compound, space group, case, method, remark, work function [eV]
Co4Pd(10-11) surface, R-3m, 8.8-Å-thick slab, HSE06 hybrid DFT, "doubtful: the cells may be in different spin or electronic states, so their differences needn't come from the stated change", 4.3